[DFT (r2SCAN)] magnesium germanide (MgGe) (P4/mmm): ΔE_f = -0.04 eV atom⁻¹
[r2SCAN's bands fitted to HSE06's (with spin-orbit coupling)] barium aluminum nitride (Ba3AlN3) (P21/c), temperature: 900, bands: hse06, carriers: electrons, doping: 19: energy gap E_g of the band structure used, at the HSE06+SOC level = 2.14 eV
[r2SCAN+rVV10] tantalum sulfide (Ta3S2) (Aem2): ΔE_f = -0.89 eV atom⁻¹
[r2SCAN+rVV10] Cd4SiAs4(011) slab (P21) (remark: perhaps lowered by a distortion): surface formation energy = 0.62 J/m2
[r2SCAN+rVV10] mercury tungsten selenide (HgWSe2) (P-6m2): ΔE_f = -0.43 eV atom⁻¹
[r2SCAN+U] cobalt tin tantalum oxide (CoSnTa2O8) (Cmcm): incompressibility = 202 GPa
[DFT (r2SCAN)] Ti-W compound TiW3 (R-3m), (0001) surface: work function φ = 3.78 eV
[r2SCAN+rVV10] cadmium lead oxide (CdPb2O) (I4/mmm): net magnetic moment μ = 0.00 μ_B/atom
[time-dependent r2SCAN] technetium ruthenium carbide (Tc2Ru2C) (P63/mmc): TDDFT principal electron energy-loss peak position = 29.9 eV
[DFT (r2SCAN)] Co-Ni-Ga compound Co7Ni8Ga (P4/mmm), (001) surface: surface formation energy = 2.02 J/m2
[DFT (r2SCAN)] tantalum niobium boride (Ta2NbB2) (Cmmm): incompressibility = 263 GPa
[DFT (r2SCAN)] magnesium titanium oxide (MgTi2O4) (R3m), wavelength: 633, thickness: 10: a* value = 26, CIE 1976 colour parameter b* = 29, chroma = 39, flat-surface solar absorptance = 65 %, T_vis (daylight, 10 nm thick film) = 97 %, bandwidth of hyperbolic dispersion = 0.29 eV